| Formula | Space group | System | Functional | E_strained − E_unstrained [meV atom⁻¹] | ⟨σ_∥⟩ (tension positive) [GPa] |
|---|---|---|---|---|---|
| InGaNSb | R3m | +2% biaxial strain in the (0001) plane, other dimensions held | MACE-MPA-0 (machine-learned potential) | 6.400 | 2.232 |